{"formula": "the first transition state in the aqueous cleavage of the Ta-O bond of TaO(OH)2-OTaO(OH)2 (a cluster model of Ta2O5) by H3PO4", "case": "1 further explicit water, etchant at 1 mol/L, a path on which the metal first binds the new group; at this point: Ta-O forms", "xc": "B3LYP-D4/C-PCM", "Ta-O distance (bond to the leaving group) [Å]": 1.917, "magnitude of the imaginary frequency [cm-1]": 188, "Ta-O distance (forming bond) [Å]": 2.686, "angle between the forming bond and the bond to the leaving group [degrees]": 78}
{"formula": "TS2 structure for aqueous-phase Ta–O scission of TaO(OH)2-OTaO(OH)2 (a molecular model of Ta2O5) by the HF2⁻ anion", "case": "6 further explicit waters, etchant at 1 mol/L, a path on which the metal first binds the new group; at this point: Ta-F forms and 2 H transfers", "xc": "B3LYP-D4/C-PCM", "Ta-O distance (bond to the leaving group) [Å]": 1.930, "magnitude of the imaginary frequency [cm-1]": 68, "Ta-F distance (forming bond) [Å]": 3.203, "angle between the forming bond and the bond to the leaving group [degrees]": 72}